{"compound": "initially bare monoclinic HfO2(-111), after adsorbing 3.1 HF per nm²", "system": "1.31 nm² cell", "method": "r2SCAN+rVV10", "remark": "a rebuilt layer, which a real surface needn't reach; from a provisional projection", "mean ICOHP per F–Hf bond, added F with 1 Hf neighbours [eV]": -6.20, "ICOBI_avg (F–Hf) for added F with 1 F–Hf bonds": 0.70}